When the (101) surface of tetragonal HfO₂ (11.7 Å film) is calculated with HSE06@PBE, the ionization potential is 8.00 eV.

We ran HSEsol on an ultrathin sheet of Janus SnSSe [P3m1] (1 layer) (remark: doubtful) and found that its ionization potential is 6.56 eV.